amorphous Ga-Zn-O with Ga:Zn = 1:2, O atom (neighbours Ga at 1.80 Å (which has 4 O), Ga at 1.89 Å (4 O), Zn at 1.98 Å (4 O)), pristine structure from quench run 3, 1 eV line broadening, absolute energy scale set by the measured peak of ZnO; r2SCAN with half a core hole (remark: such values missed their lab check; a learned potential made the glass); O K-edge onset energy (σ = 0.25 Mb): 532.52 eV; normalized first moment of the O K-edge XAS spectrum over 528–548 eV: 539.33 eV; E_peak (O K-edge XAS, peak 1 of 2): 537.9 eV; energy of the 2nd of 2 peaks in the O K-edge XANES: 546.3 eV
amorphous Ga-Zn-O with Ga:Zn = 1:5, O atom (neighbours Zn at 1.90 Å (which has 4 O), Zn at 1.96 Å (4 O), Zn at 1.97 Å (4 O), Zn at 2.03 Å (4 O)), pristine structure from quench run 4, 1 eV line broadening, absolute energy scale set by the measured peak of ZnO; r2SCAN with a full core hole (remark: such values missed their lab check; a learned potential made the glass); O K-edge onset energy (σ = 0.25 Mb): 532.04 eV; normalized first moment of the O K-edge XAS spectrum over 528–548 eV: 538.83 eV; E_peak (O K-edge XAS, peak 1 of 3): 534.4 eV; energy of the 2nd of 3 peaks in the O K-edge XANES: 536.4 eV; O K-edge absorption peak energy (3rd of 3 peaks): 538.5 eV
amorphous In-Ga oxide (In:Ga = 1:2), O atom (neighbours Ga at 1.84 Å (which has 5 O), Ga at 1.85 Å (5 O), In at 2.17 Å (6 O)), defect-free, quenched sample 6, 1 eV broadening, energy scale calibrated to ZnO's measured peak; r2SCAN with a full core hole (remark: such values missed their lab check; a learned potential made the glass); O K-edge onset energy (σ = 0.25 Mb): 532.37 eV; normalized first moment of the O K-edge XAS spectrum over 528–548 eV: 538.93 eV; E_peak (O K-edge XAS, peak 1 of 4): 534.6 eV; energy of the 2nd of 4 peaks in the O K-edge XANES: 536.5 eV; O K-edge absorption peak energy (3rd of 4 peaks): 540.7 eV; location of the 4th of 4 maxima in the O K-edge absorption cross-section: 544.6 eV
amorphous In-Zn-O with In:Zn = 1:2, O atom (of a hydroxyl; neighbours Zn at 1.92 Å (which has 4 O), Zn at 2.02 Å (4 O), In at 2.34 Å (6 O); H at 1.031 Å; 1.03 Å from the defect) at interstitial H (charge +1; as a hydroxyl; nearest metals Zn at 2.3 Å, Zn at 2.4 Å, Zn at 2.5 Å, In at 2.6 Å and Zn at 2.7 Å), spectral broadening 1 eV, measured ZnO peak used as the energy calibration standard; r2SCAN with half a core hole (remark: such values missed their lab check; a learned potential made the glass; includes a lasting rearrangement of the glass); O K-edge onset energy (σ = 0.25 Mb): 533.47 eV; normalized first moment of the O K-edge XAS spectrum over 528–548 eV: 540.07 eV; E_peak (O K-edge XAS, peak 1 of 2): 536.0 eV; energy of the 2nd of 2 peaks in the O K-edge XANES: 541.1 eV
amorphous Ga-Zn-O with Ga:Zn = 5:1, O atom (neighbours Ga at 1.79 Å (which has 4 O), Ga at 1.93 Å (5 O), Zn at 2.00 Å (4 O)), pristine structure from quench run 8, 1 eV line broadening, absolute energy scale set by the measured peak of ZnO; r2SCAN with half a core hole (remark: such values missed their lab check; a learned potential made the glass); O K-edge onset energy (σ = 0.25 Mb): 532.50 eV; normalized first moment of the O K-edge XAS spectrum over 528–548 eV: 538.96 eV; E_peak (O K-edge XAS, peak 1 of 3): 534.8 eV; energy of the 2nd of 3 peaks in the O K-edge XANES: 536.7 eV; O K-edge absorption peak energy (3rd of 3 peaks): 540.9 eV
amorphous Ga-Zn oxide (Ga:Zn = 1:1), O atom (neighbours Ga at 1.81 Å (which has 4 O), Zn at 1.89 Å (4 O), Zn at 1.90 Å (4 O)), defect-free, quenched sample 3, 1 eV broadening, energy scale calibrated to ZnO's measured peak; r2SCAN with half a core hole (remark: such values missed their lab check; a learned potential made the glass); O K-edge onset energy (σ = 0.25 Mb): 532.44 eV; normalized first moment of the O K-edge XAS spectrum over 528–548 eV: 539.03 eV; E_peak (O K-edge XAS, peak 1 of 2): 536.8 eV; energy of the 2nd of 2 peaks in the O K-edge XANES: 540.1 eV
a-In–Ga–Zn–O with cation ratio In:Ga:Zn = 1:4:1, O atom (neighbours Ga at 1.84 Å (which has 5 O), Ga at 1.89 Å (5 O), Ga at 2.01 Å (6 O)), pristine structure from quench run 3, 1 eV line broadening, absolute energy scale set by the measured peak of ZnO; r2SCAN with half a core hole (remark: such values missed their lab check; a learned potential made the glass); O K-edge onset energy (σ = 0.25 Mb): 532.74 eV; normalized first moment of the O K-edge XAS spectrum over 528–548 eV: 539.41 eV; E_peak (O K-edge XAS, peak 1 of 3): 535.2 eV; energy of the 2nd of 3 peaks in the O K-edge XANES: 538.0 eV; O K-edge absorption peak energy (3rd of 3 peaks): 540.4 eV
a-In–Ga–Zn–O with cation ratio In:Ga:Zn = 2:3:1, O atom (neighbours Ga at 1.89 Å (which has 4 O), Zn at 2.11 Å (5 O), In at 2.19 Å (6 O), In at 2.43 Å (5 O)), pristine structure from quench run 5, 1 eV line broadening, absolute energy scale set by the measured peak of ZnO; LAK with a full core hole on r2SCAN geometries (remark: such values missed their lab check; a learned potential made the glass); O K-edge onset energy (σ = 0.25 Mb): 531.49 eV; normalized first moment of the O K-edge XAS spectrum over 528–548 eV: 538.35 eV; E_peak (O K-edge XAS, peak 1 of 3): 533.0 eV; energy of the 2nd of 3 peaks in the O K-edge XANES: 537.7 eV; O K-edge absorption peak energy (3rd of 3 peaks): 540.4 eV
a-In–Ga–Zn–O with cation ratio In:Ga:Zn = 1:3:6, O atom (neighbours Zn at 1.98 Å (which has 4 O), Zn at 1.99 Å (4 O), Zn at 2.01 Å (4 O), In at 2.18 Å (3 O); 1.54 Å from the defect) at an O vacancy (charge 0; the missing O was bonded to 1 In, 1 Ga and 2 Zn; nearest metals In at 1.6 Å, Ga at 1.9 Å, Zn at 2.1 Å, Zn at 2.1 Å and Zn at 3.5 Å), spectral broadening 1 eV, measured ZnO peak used as the energy calibration standard; LAK with a full core hole on r2SCAN geometries (remark: such values missed their lab check; a learned potential made the glass); O K-edge onset energy (σ = 0.25 Mb): 531.73 eV; normalized first moment of the O K-edge XAS spectrum over 528–548 eV: 538.48 eV; E_peak (O K-edge XAS, peak 1 of 3): 534.8 eV; energy of the 2nd of 3 peaks in the O K-edge XANES: 542.0 eV; O K-edge absorption peak energy (3rd of 3 peaks): 544.7 eV
amorphous In-Zn-O with In:Zn = 5:1, O atom (neighbours In at 2.09 Å (which has 5 O), In at 2.13 Å (5 O), In at 2.20 Å (6 O), In at 2.28 Å (5 O)), pristine structure from quench run 2, 1 eV line broadening, absolute energy scale set by the measured peak of ZnO; LAK with a full core hole on r2SCAN geometries (remark: such values missed their lab check; a learned potential made the glass); O K-edge onset energy (σ = 0.25 Mb): 531.31 eV; normalized first moment of the O K-edge XAS spectrum over 528–548 eV: 538.44 eV; E_peak (O K-edge XAS, peak 1 of 2): 532.9 eV; energy of the 2nd of 2 peaks in the O K-edge XANES: 539.2 eV
a-In–Ga–Zn–O with cation ratio In:Ga:Zn = 4:2:3, hydroxyl's O at interstitial H (charge +1); r2SCAN with a full core hole (remark: such values missed their lab check; a learned potential made the glass; some sites aren't minima in HSE06; some sites include a lasting rearrangement of the glass); mean O K-edge absorption onset over 24 sites (cross-section threshold 0.25 Mb, 1 eV broadening, calibrated to the measured ZnO peak): 533.34 eV; lower end of the range of oxygen K-edge onsets across 24 sites (defined at 0.25 Mb, 1 eV spectral broadening, energy axis calibrated with the measured ZnO peak): 532.55 eV; onset energy E_onset of the O K absorption edge at 0.25 Mb (largest of 24 site values, 1 eV broadening, calibrated against the measured ZnO peak): 533.95 eV; spread (1 s.d.) of the X-ray absorption onset at the oxygen K edge among 24 sites: 0.31 eV; mean O K-edge onset energy of the 6 sites coordinated by 2 In and 1 Zn (at a cross section of 0.25 Mb, 1 eV broadening, aligned to the experimental ZnO peak): 533.28 eV; O K-edge XAS onset energy averaged over the 4 sites coordinated by 3 In (at a cross section of 0.25 Mb, broadened by 1 eV, aligned to the experimental ZnO peak): 533.28 eV
amorphous InGaZnO4 (cooled at 3 K/ps), O atom (neighbours Zn at 2.00 Å (which has 5 O), Zn at 2.02 Å (5 O), Zn at 2.05 Å (4 O), In at 2.18 Å (5 O)), defect-free, quenched sample 5, 1 eV broadening, energy scale calibrated to ZnO's measured peak; LAK with a full core hole on r2SCAN geometries (remark: such values missed their lab check; a learned potential made the glass); O K-edge onset energy (σ = 0.25 Mb): 531.57 eV; normalized first moment of the O K-edge XAS spectrum over 528–548 eV: 538.48 eV; E_peak (O K-edge XAS, peak 1 of 3): 534.1 eV; energy of the 2nd of 3 peaks in the O K-edge XANES: 538.1 eV; O K-edge absorption peak energy (3rd of 3 peaks): 545.3 eV
amorphous In-Ga-Zn oxide (In:Ga:Zn = 1:3:2), O atom (neighbours Ga at 1.93 Å (which has 5 O), Ga at 1.99 Å (5 O), Ga at 2.03 Å (4 O), In at 2.28 Å (5 O); 2.35 Å from the defect) at an O vacancy (charge 0; the missing O was bonded to 1 In and 2 Ga; nearest metals Ga at 1.6 Å, Ga at 1.8 Å, In at 2.5 Å, Ga at 3.0 Å and Zn at 3.2 Å), 1 eV broadening, energy scale calibrated to ZnO's measured peak; r2SCAN with a full core hole (remark: such values missed their lab check; a learned potential made the glass); O K-edge onset energy (σ = 0.25 Mb): 532.19 eV; normalized first moment of the O K-edge XAS spectrum over 528–548 eV: 539.11 eV; E_peak (O K-edge XAS, peak 1 of 2): 534.3 eV; energy of the 2nd of 2 peaks in the O K-edge XANES: 543.3 eV
a-In–Ga–Zn–O with cation ratio In:Ga:Zn = 1:1:4, O atom (neighbours Ga at 1.85 Å (which has 4 O), Zn at 1.93 Å (5 O), Zn at 1.93 Å (4 O)), pristine structure from quench run 5, 1 eV line broadening, absolute energy scale set by the measured peak of ZnO; r2SCAN with half a core hole (remark: such values missed their lab check; a learned potential made the glass); O K-edge onset energy (σ = 0.25 Mb): 532.34 eV; normalized first moment of the O K-edge XAS spectrum over 528–548 eV: 538.75 eV; E_peak (O K-edge XAS, peak 1 of 4): 535.3 eV; energy of the 2nd of 4 peaks in the O K-edge XANES: 537.0 eV; O K-edge absorption peak energy (3rd of 4 peaks): 539.8 eV; location of the 4th of 4 maxima in the O K-edge absorption cross-section: 545.0 eV
amorphous In-Ga-Zn oxide (In:Ga:Zn = 5:1:6), O atom (neighbours Zn at 2.01 Å (which has 5 O), Zn at 2.02 Å (4 O), Zn at 2.12 Å (4 O), In at 2.21 Å (5 O)), defect-free, quenched sample 7, 1 eV broadening, energy scale calibrated to ZnO's measured peak; LAK with a full core hole on r2SCAN geometries (remark: such values missed their lab check; a learned potential made the glass); O K-edge onset energy (σ = 0.25 Mb): 531.39 eV; normalized first moment of the O K-edge XAS spectrum over 528–548 eV: 538.29 eV; E_peak (O K-edge XAS, peak 1 of 2): 533.7 eV; energy of the 2nd of 2 peaks in the O K-edge XANES: 536.2 eV
amorphous In-Ga-O with In:Ga = 2:1, O atom (neighbours Ga at 1.86 Å (which has 4 O), In at 2.11 Å (5 O), In at 2.11 Å (6 O); 2.78 Å from the defect) at an O vacancy (charge +2; the missing O was bonded to 3 In and 1 Ga; nearest metals In at 2.4 Å, Ga at 2.5 Å, In at 2.5 Å, In at 2.6 Å and Ga at 3.3 Å), spectral broadening 1 eV, measured ZnO peak used as the energy calibration standard; LAK with a full core hole on r2SCAN geometries (remark: such values missed their lab check; a learned potential made the glass; includes a lasting rearrangement of the glass); O K-edge onset energy (σ = 0.25 Mb): 531.65 eV; normalized first moment of the O K-edge XAS spectrum over 528–548 eV: 538.44 eV; E_peak (O K-edge XAS, peak 1 of 4): 533.8 eV; energy of the 2nd of 4 peaks in the O K-edge XANES: 536.1 eV; O K-edge absorption peak energy (3rd of 4 peaks): 538.4 eV; location of the 4th of 4 maxima in the O K-edge absorption cross-section: 542.1 eV
a-In–Ga–Zn–O with cation ratio In:Ga:Zn = 1:2:1, O atom (neighbours Ga at 1.81 Å (which has 4 O), Zn at 1.83 Å (3 O), Zn at 1.96 Å (4 O); 2.87 Å from the defect) at an O vacancy (charge +2; the missing O was bonded to 1 In, 1 Ga and 1 Zn; nearest metals Zn at 2.4 Å, Ga at 2.8 Å, In at 2.9 Å, Ga at 3.1 Å and Ga at 3.2 Å), spectral broadening 1 eV, measured ZnO peak used as the energy calibration standard; r2SCAN with half a core hole (remark: such values missed their lab check; a learned potential made the glass); O K-edge onset energy (σ = 0.25 Mb): 531.99 eV; normalized first moment of the O K-edge XAS spectrum over 528–548 eV: 538.80 eV; E_peak (O K-edge XAS, peak 1 of 3): 535.4 eV; energy of the 2nd of 3 peaks in the O K-edge XANES: 538.4 eV; O K-edge absorption peak energy (3rd of 3 peaks): 543.5 eV
amorphous In-Zn-O with In:Zn = 1:5, O atom (of a hydroxyl; neighbours Zn at 2.00 Å (which has 5 O), Zn at 2.00 Å (4 O), Zn at 2.02 Å (4 O); H at 1.022 Å; 1.02 Å from the defect) at interstitial H (charge +1; as a hydroxyl; nearest metals Zn at 2.4 Å, Zn at 2.4 Å, Zn at 2.4 Å, Zn at 2.5 Å and Zn at 2.5 Å), spectral broadening 1 eV, measured ZnO peak used as the energy calibration standard; r2SCAN with a full core hole (remark: such values missed their lab check; a learned potential made the glass); O K-edge onset energy (σ = 0.25 Mb): 533.72 eV; normalized first moment of the O K-edge XAS spectrum over 528–548 eV: 539.81 eV; O K-edge absorption peak energy (single peak): 540.1 eV
amorphous Ga-Zn-O with Ga:Zn = 2:1, O atom (of a hydroxyl; neighbours Ga at 1.92 Å (which has 4 O), Ga at 1.94 Å (5 O); H at 0.990 Å; 0.99 Å from the defect) at interstitial H (charge +1; as a hydroxyl; nearest metals Ga at 2.4 Å, Ga at 2.4 Å, Ga at 2.6 Å, Ga at 2.9 Å and Ga at 2.9 Å), spectral broadening 1 eV, measured ZnO peak used as the energy calibration standard; r2SCAN with a full core hole (remark: such values missed their lab check; a learned potential made the glass; includes a lasting rearrangement of the glass); O K-edge onset energy (σ = 0.25 Mb): 534.24 eV; normalized first moment of the O K-edge XAS spectrum over 528–548 eV: 539.60 eV; E_peak (O K-edge XAS, peak 1 of 2): 536.3 eV; energy of the 2nd of 2 peaks in the O K-edge XANES: 538.8 eV
a-In–Ga–Zn–O with cation ratio In:Ga:Zn = 2:1:3, O atom (of a hydroxyl; neighbours Zn at 1.93 Å (which has 5 O), In at 2.10 Å (6 O); H at 0.973 Å; 0.97 Å from the defect) at interstitial H (charge +1; as a hydroxyl; nearest metals Zn at 2.6 Å, Ga at 2.8 Å, In at 2.8 Å, In at 2.8 Å and Ga at 2.9 Å), spectral broadening 1 eV, measured ZnO peak used as the energy calibration standard; r2SCAN with half a core hole (remark: such values missed their lab check; a learned potential made the glass; includes a lasting rearrangement of the glass); O K-edge onset energy (σ = 0.25 Mb): 533.46 eV; normalized first moment of the O K-edge XAS spectrum over 528–548 eV: 540.22 eV; E_peak (O K-edge XAS, peak 1 of 2): 534.4 eV; energy of the 2nd of 2 peaks in the O K-edge XANES: 539.2 eV
amorphous Ga2O3, O atom (of a hydroxyl; neighbours Ga at 1.91 Å (which has 4 O), Ga at 2.05 Å (6 O), Ga at 2.30 Å (6 O); H at 0.976 Å; 0.98 Å from the defect) at interstitial H (charge +1; as a hydroxyl; nearest metals Ga at 2.3 Å, Ga at 2.4 Å, Ga at 2.7 Å, Ga at 2.7 Å and Ga at 3.0 Å), 1 eV broadening, energy scale calibrated to ZnO's measured peak; r2SCAN with half a core hole (remark: such values missed their lab check; a learned potential made the glass); O K-edge onset energy (σ = 0.25 Mb): 534.82 eV; normalized first moment of the O K-edge XAS spectrum over 528–548 eV: 540.60 eV; E_peak (O K-edge XAS, peak 1 of 2): 536.9 eV; energy of the 2nd of 2 peaks in the O K-edge XANES: 541.5 eV
a-In–Ga–Zn–O with cation ratio In:Ga:Zn = 1:1:2, O atom (neighbours Zn at 1.82 Å (which has 4 O), Zn at 1.91 Å (4 O), In at 2.14 Å (6 O)), pristine structure from quench run 8, 1 eV line broadening, absolute energy scale set by the measured peak of ZnO; r2SCAN with a full core hole (remark: such values missed their lab check; a learned potential made the glass); O K-edge onset energy (σ = 0.25 Mb): 531.56 eV; normalized first moment of the O K-edge XAS spectrum over 528–548 eV: 538.63 eV; E_peak (O K-edge XAS, peak 1 of 6): 533.2 eV; energy of the 2nd of 6 peaks in the O K-edge XANES: 535.2 eV; O K-edge absorption peak energy (3rd of 6 peaks): 536.8 eV; location of the 4th of 6 maxima in the O K-edge absorption cross-section: 539.9 eV
amorphous In-Ga-Zn oxide (In:Ga:Zn = 10:1:1), O atom (neighbours Ga at 1.89 Å (which has 3 O), In at 2.14 Å (5 O), In at 2.29 Å (5 O), In at 2.29 Å (6 O); 2.27 Å from the defect) at an O vacancy (charge 0; the missing O was bonded to 2 In and 1 Ga; nearest metals Ga at 1.5 Å, In at 1.6 Å, In at 2.3 Å, In at 3.2 Å and In at 3.5 Å), 1 eV broadening, energy scale calibrated to ZnO's measured peak; r2SCAN with a full core hole (remark: such values missed their lab check; a learned potential made the glass); O K-edge onset energy (σ = 0.25 Mb): 531.48 eV; normalized first moment of the O K-edge XAS spectrum over 528–548 eV: 538.43 eV; E_peak (O K-edge XAS, peak 1 of 4): 534.0 eV; energy of the 2nd of 4 peaks in the O K-edge XANES: 537.9 eV; O K-edge absorption peak energy (3rd of 4 peaks): 541.2 eV; location of the 4th of 4 maxima in the O K-edge absorption cross-section: 544.6 eV
amorphous In-Ga-Zn oxide (In:Ga:Zn = 2:1:1), O atom (of a hydroxyl; neighbours Zn at 2.08 Å (which has 4 O), In at 2.17 Å (6 O), Zn at 2.21 Å (6 O); H at 0.972 Å; 0.97 Å from the defect) at interstitial H (charge +1; as a hydroxyl; nearest metals Zn at 2.5 Å, In at 2.6 Å, Zn at 2.7 Å, Ga at 2.9 Å and Zn at 2.9 Å), 1 eV broadening, energy scale calibrated to ZnO's measured peak; r2SCAN with half a core hole (remark: such values missed their lab check; a learned potential made the glass; includes a lasting rearrangement of the glass); O K-edge onset energy (σ = 0.25 Mb): 533.91 eV; normalized first moment of the O K-edge XAS spectrum over 528–548 eV: 539.70 eV; O K-edge absorption peak energy (single peak): 537.1 eV